Cd2SeS [P-4m2]
functional: r²SCAN+rVV10 and r²SCAN
highest longitudinal piezoelectric constant e: 0.31 C/m²
maximum longitudinal piezoelectric strain constant: 7.0 pC/N
largest shear piezoelectric strain coefficient: 12.1 pC/N
hydrostatic piezoelectric strain coefficient (magnitude): 0.0 pC/N
largest longitudinal open-circuit electric field per unit uniaxial stress: 80.3 mV m/N
maximum k_t²: 1.3 %